Calculated properties

Sr2Cu2TeSF2 [P4mm]; r2SCAN meta-GGA; electrons per atom (filled shells, S 3p) 5.2; band centre from the valence band top (filled shells, S 3p) -4.05 eV; electrons per atom (filled shells, F 2p) 5.8; band centre from the valence band top (filled shells, F 2p) -6.32 eV
Ag2 As4 La1 Y1 [No. 99]; r2SCAN meta-GGA; electrons per atom (filled shells, La 5d) 2.1; electrons per atom (filled shells, La 4f) 0.2; band centre from the Fermi level (filled shells, La 4f) -1.48 eV; electrons per atom (filled shells, Y 4d) 2.0; electrons per atom (filled shells, Ag 4d) 9.8; band centre from the Fermi level (filled shells, Ag 4d) -4.61 eV
LaZn7Al5 [Imm2]; r2SCAN meta-GGA; electrons per atom (filled shells, Al 3p) 2.8; band centre from the Fermi level (filled shells, Al 3p) -4.18 eV
K3 S3 Sb1 Se1 [No. 161]; r2SCAN+rVV10; electrons per atom (filled shells, K 3p) 6.0; band centre from the valence band top (filled shells, K 3p) -12.75 eV; electrons per atom (filled shells, Sb 5s) 1.4; band centre from the valence band top (filled shells, Sb 5s) -10.01 eV; electrons per atom (filled shells, Sb 5p) 2.5; electrons per atom (filled shells, Se 4p) 4.8
Ge1 Ni3 P1 [No. 8]; r2SCAN meta-GGA; electrons per atom (filled shells, Ni 3d) 8.9; band centre from the Fermi level (filled shells, Ni 3d) -2.47 eV; electrons per atom (filled shells, Ge 4s) 1.5; band centre from the Fermi level (filled shells, Ge 4s) -9.57 eV; electrons per atom (filled shells, Ge 4p) 3.0; band centre from the Fermi level (filled shells, Ge 4p) -4.25 eV
Au6 In1 Sc2 [No. 12]; r2SCAN meta-GGA; electrons per atom (filled shells, Sc 3d) 1.9; band centre from the Fermi level (filled shells, Sc 3d) -2.58 eV; electrons per atom (filled shells, Au 5d) 9.6; band centre from the Fermi level (filled shells, Au 5d) -4.80 eV; electrons per atom (filled shells, In 5s) 1.3; band centre from the Fermi level (filled shells, In 5s) -6.13 eV
F6 N1 O2 Sb1 [No. 65]; r2SCAN+rVV10; electrons per atom (filled shells, O 2p) 3.9; band centre from the valence band top (filled shells, O 2p) -6.26 eV; electrons per atom (filled shells, F 2p) 5.6; band centre from the valence band top (filled shells, F 2p) -1.29 eV
C<sub>17</sub>H<sub>17</sub>NO [No. 4]; r2SCAN+rVV10; electrons per atom (filled shells, C 2p) 2.8; band centre from the valence band top (filled shells, C 2p) -4.67 eV; electrons per atom (filled shells, H 1s) 0.7; band centre from the valence band top (filled shells, H 1s) -5.54 eV; electrons per atom (filled shells, O 2p) 4.7; band centre from the valence band top (filled shells, O 2p) -2.83 eV
Ag1 B2 O16 S4 [No. 2]; r2SCAN meta-GGA; electrons per atom (filled shells, O 2p) 4.8; band centre from the valence band top (filled shells, O 2p) -3.38 eV
Ge2 Se5 Sr2 [No. 14]; r2SCAN+rVV10; electrons per atom (filled shells, Ge 4s) 1.3; band centre from the valence band top (filled shells, Ge 4s) -9.02 eV; electrons per atom (filled shells, Ge 4p) 2.3; electrons per atom (filled shells, Se 4p) 4.8; band centre from the valence band top (filled shells, Se 4p) -1.92 eV
Y8SnBi5 [I-4]; r2SCAN+rVV10; electrons per atom (filled shells, Bi 6s) 1.6; band centre from the Fermi level (filled shells, Bi 6s) -11.43 eV; electrons per atom (filled shells, Bi 6p) 3.8; band centre from the Fermi level (filled shells, Bi 6p) -3.00 eV
Ir1 Ru3 V1 [No. 11]; r2SCAN meta-GGA; electrons per atom (filled shells, V 3d) 3.8; band centre from the Fermi level (filled shells, V 3d) -1.95 eV; electrons per atom (filled shells, Ru 4d) 7.2; band centre from the Fermi level (filled shells, Ru 4d) -3.10 eV; electrons per atom (filled shells, Ir 5d) 7.8; band centre from the Fermi level (filled shells, Ir 5d) -3.82 eV
Cs2 I6 Li1 Rh1 [No. 164]; r2SCAN+rVV10; electrons per atom (filled shells, Cs 5p) 6.0; band centre from the valence band top (filled shells, Cs 5p) -7.63 eV; electrons per atom (filled shells, Rh 4d) 8.2; band centre from the valence band top (filled shells, Rh 4d) -1.93 eV; electrons per atom (filled shells, I 5p) 5.4; band centre from the valence band top (filled shells, I 5p) -1.67 eV
Sr3Y2UN6 [C2/m]; r2SCAN meta-GGA; electrons per atom (filled shells, N 2p) 4.2; band centre from the valence band top (filled shells, N 2p) -1.22 eV
Ag4 Al1 Ga3 [No. 12]; r2SCAN meta-GGA; electrons per atom (filled shells, Al 3p) 2.3; band centre from the Fermi level (filled shells, Al 3p) -4.15 eV
B19 VPt; r2SCAN meta-GGA; electrons per atom (filled shells, V 3d) 3.9; band centre from the Fermi level (filled shells, V 3d) -1.94 eV; electrons per atom (filled shells, Pt 5d) 8.9; band centre from the Fermi level (filled shells, Pt 5d) -4.17 eV
Al1 La2 Ru1 [No. 185]; r2SCAN meta-GGA; electrons per atom (filled shells, La 5d) 2.3; band centre from the Fermi level (filled shells, La 5d) -1.84 eV; electrons per atom (filled shells, La 4f) 0.2; band centre from the Fermi level (filled shells, La 4f) -1.39 eV; electrons per atom (filled shells, Ru 4d) 7.4; band centre from the Fermi level (filled shells, Ru 4d) -1.89 eV
La2VPt3Si4 [P-4m2]; r2SCAN meta-GGA; electrons per atom (filled shells, La 5d) 2.3; band centre from the Fermi level (filled shells, La 5d) -2.82 eV; electrons per atom (filled shells, La 4f) 0.2; band centre from the Fermi level (filled shells, La 4f) -2.00 eV; electrons per atom (filled shells, V 3d) 3.9; band centre from the Fermi level (filled shells, V 3d) -1.51 eV
Cu1 Ir5 Sc6 [No. 65]; r2SCAN meta-GGA; electrons per atom (filled shells, Sc 3d) 1.9; band centre from the Fermi level (filled shells, Sc 3d) -2.88 eV; electrons per atom (filled shells, Ir 5d) 8.1; band centre from the Fermi level (filled shells, Ir 5d) -3.10 eV; electrons per atom (filled shells, Cu 3d) 9.7; band centre from the Fermi level (filled shells, Cu 3d) -3.35 eV
Sr3Pt4Ga2 [C2/m]; r2SCAN meta-GGA; electrons per atom (filled shells, Pt 5d) 9.3; band centre from the Fermi level (filled shells, Pt 5d) -3.01 eV; electrons per atom (filled shells, Ga 4s) 1.4; band centre from the Fermi level (filled shells, Ga 4s) -6.49 eV; electrons per atom (filled shells, Ga 4p) 2.2; band centre from the Fermi level (filled shells, Ga 4p) -3.26 eV
In1 Pt3 Rh1 [No. 63]; r2SCAN meta-GGA; electrons per atom (filled shells, In 5p) 2.1; band centre from the Fermi level (filled shells, In 5p) -4.47 eV
Al3 Cu2 Mn1 [No. 123]; r2SCAN meta-GGA; electrons per atom (filled shells, Mn 3d) 5.9; band centre from the Fermi level (filled shells, Mn 3d) -2.51 eV; electrons per atom (filled shells, Cu 3d) 9.7; band centre from the Fermi level (filled shells, Cu 3d) -4.40 eV; electrons per atom (filled shells, Al 3p) 2.5; band centre from the Fermi level (filled shells, Al 3p) -4.47 eV
La6 Ni1 Rh2 [No. 14]; r2SCAN meta-GGA; electrons per atom (filled shells, La 5d) 2.2; band centre from the Fermi level (filled shells, La 5d) -1.66 eV; electrons per atom (filled shells, La 4f) 0.2; band centre from the Fermi level (filled shells, La 4f) -1.78 eV; electrons per atom (filled shells, Ni 3d) 8.8; band centre from the Fermi level (filled shells, Ni 3d) -2.37 eV
KZn2Ge2 [I4/mmm]; r2SCAN meta-GGA; electrons per atom (filled shells, K 3p) 6.0; band centre from the Fermi level (filled shells, K 3p) -14.28 eV; electrons per atom (filled shells, Zn 3d) 10; band centre from the Fermi level (filled shells, Zn 3d) -7.41 eV; electrons per atom (filled shells, Ge 4s) 1.6; band centre from the Fermi level (filled shells, Ge 4s) -8.45 eV